Simulation summary

Crystal, System, Theory, Remark, Reaction energy to the adsorbed product in its lowest form found [eV]
RuAl(110) with 4.0 F per nm² on its terrace, "etch step *RuF4 + *F → RuF5(g) (the Ru is an adatom, and takes F from the terrace), 1.00 nm² cell", r2SCAN+rVV10, not checked against measurements; r2SCAN+rVV10's magnetism here may be an artefact, 1.64